Calculated properties

crystal  space group  measured  functional  result
Cs2PdI6  Fm-3m  -  DFT (PBE)  theoretical lowest direct bandgap 0.17 eV
rhombohedral MgVS2  No. 166  -  hybrid DFT (HSE06)  theoretical lowest direct bandgap 3.15 eV; mass per unit volume 3.42 g/cm³
trigonal ZnBeS2  No. 156  -  vdW-DF3-opt2  theoretical lowest direct bandgap 3.08 eV
cubic Li3VS4  No. 215  -  hybrid DFT (HSE06)  theoretical lowest direct bandgap 3.26 eV
triclinic rubidium orthoborate (Rb3BO3)  No. 2  -  DFT (PBE)  theoretical lowest direct bandgap 1.87 eV
monoclinic RbNaTi2O5  No. 8  -  hybrid DFT (HSE06)  theoretical lowest direct bandgap 5.16 eV
tetragonal germanium disulfide (GeS2)  No. 122  GeS2 (phase not stated): density 2.94 g/cm³ (287 K)  r2SCANh  theoretical lowest direct bandgap 3.86 eV; mass per unit volume 3.14 g/cm³; decomposition energy (negative if stable) 11 meV per atom
triclinic AgCa2F7  No. 2  -  DFT (r2SCAN)  theoretical lowest direct bandgap 1.78 eV